First-principles data

crystal & case & theory & remark & result \\
\hline
amorphous SiO$_{2}$ with a surface OH density of 4.1 nm⁻² & band of the umbrella of CH3 bonded to C (mixed with the wag of CH2 bonded to C and N; 2 modes per cell) at the reacting site after the step O-H* + SiMe3(NEt2) → O-SiMe2(NEt2)* + CH4, lateral cell size 1.5 nm² & r²SCAN+rVV10 & one small patch, and a learned potential made the glass; the product may have lower forms & weight of the assigned motion in the band 58 % \\
pristine RuAl (110) facet & surface Ru atom (bonded to 6 Al and 4 Ru, and to 2 C of the adsorbate; 0.2 Å above the adsorbate-free surface's top heavy atom; one of 2 alike) beside intact adsorbed phenol, coverage 1.00 × 10¹⁴ cm⁻² & PBEsol ΔSCF on r²SCAN+rVV10 geometries & its lab check passed, but had no case like this; its calibration, in a metal, may not carry over & binding energy of the Ru 3d5/2 photoemission line (zero at the Fermi level, calibrated using one measured line) 278.89 eV \\
the aqueous cleavage of the Si-N bond of Si(OH)3-NHSiH3 (a cluster model of silicon nitride) by acid hydrolysis with H3O⁺ & 6 further explicit waters, etchant at 1 mol/L, associative path & ωB97M-V/C-PCM//B3LYP-D4 & this method missed its lab check; ωB97M-V's Si-N barriers are far below those from measured etch rates & Gibbs energy of activation at 25 °C taken as the largest increase from the reactants or any preceding minimum 33.6 kJ mol⁻¹; lg(k/s⁻¹) per bond from Eyring theory at 25 °C and c(etchant) = 1 mol/L 6.9 \\
product complex of the gas-phase ligand exchange Sc(N(CH3)2)3 + SiH2Cl2 → Sc(N(CH3)2)2Cl + SiH2ClN(CH3)2 & multiplicity: singlet & PW6B95-D3(BJ)//ωB97X-D3(BJ) & not checked against measurements & ΔH(298 K) relative to separated reactants -223.8 kJ mol⁻¹ \\